rhombohedral SrZnAsH (space group No. 166); DFT-r2SCAN; mean atomic volume: 19.8 Å3/atom
ZrSnS₂Se₂, 2D sheet, -1% biaxial strain in its plane; DFT-r2SCAN (remark: doubtful); conduction band minimum below the vacuum level: 6.22 eV
orthorhombic cobalt nitride Co₂N (space group No. 58); RPA@r2SCAN; E_f: 0.23 eV atom⁻¹
monoclinic C₆H₁₄O₅ (space group No. 5), at 3 GPa; HSE06+D3; electron band mass: 2.94 m_e
CrRh2Te4 (space group C2/m), -3% biaxial strain in the (100) plane; PBEsol+DMFT; largest screened d-shell local moment in the paramagnetic phase: 3.184 μB; largest equal-time local magnetic moment of any d shell: 3.452 μB
tetragonal copper beryllium selenide CuBeSe₂ (space group No. 122); DFT-r2SCAN; calculated bandgap: 0.00 eV
hexagonal Ti₄CdSiC₂ (space group No. 187); PET-OMAD-S (machine-learned potential); Hill-averaged shear modulus GH: 78.16 GPa; isotropic Young's modulus in the Voigt–Reuss–Hill (VRH) scheme: 195.9 GPa; C11: 256.3 GPa; C12: 81.21 GPa; C13: 68.50 GPa; C33: 241.8 GPa
orthorhombic hafnium telluride Hf₂Te (space group No. 63); DFT-PBEsol; E_f: -0.37 eV atom⁻¹